A lanthanum vacancy in A-lanthanum(III) oxide (spin-1/2 center with charge -2, near-Cs symmetry) was studied in r²SCAN on HSE06 geometries (remark: this charge is never the stable one; the state is in doubt), where its summed spin population Σρ(La) equals -0.01 electrons and its summed spin population Σρ(O) equals 1.01 electrons.